Simulation summary

Compound; System; Theory; Remark; Formation energy relative to 0.5 perovskite SrTiO3 + 0.5 perovskite CaTiO3 [meV per formula unit]
periodic (110) heterostructure of alternating SrTiO3 and CaTiO3 perovskite layers; alternating layers 2 and 2 cation planes thick, mechanically free; HSE06 on r²SCAN+rVV10 geometries; not checked against measurements; 58.9